First-principles data

We ran rev-vdW-DF2 on atomic Al adsorbed on Al/Rh-terminated RhAl(110) and found that its smallest bond length between Al of the adsorbate and Rh of the surface is 2.39 Å and its shortest aluminum-aluminum bond from adsorbate to surface is 2.87 Å.